Calculated properties

Formula  Symmetry  System  Functional  Length of the most stretched Ag–Ag bond at 14% shear strain [Å]  Length of the most stretched Ag–Ag bond at 17.5% shear strain [Å]  Length of the most stretched Ag–Ag bond at 21% shear strain [Å]
Ag  Fm-3m  in shear on (110) along [1-10], other stresses relaxed  r2SCAN meta-GGA  3.038  3.078  3.120